AlGeNa (100) surface (P4/nmm), 10.5 Å film
functional: DFT-PBE
vacuum work function: 3.50 eV

wurtzite cadmium sulfide (P63mc)
functional: PET-OMAD-S (machine-learned potential)
formation energy per atom: -0.63 eV/atom
observed: formation enthalpy = -155 kJ/mol (298 K)

Y2CH2 (P-3m1), Si atom occupying a C lattice site (SiC), 1 in 6
functional: DFT-r2SCAN
average DOS within approximately ±0.4 eV of the Fermi level: 0.184 states/eV per atom

BiSn (100) surface (I-4m2), 12.4 Å film
functional: DFT-PBE
surface energy σ: 0.22 J/m²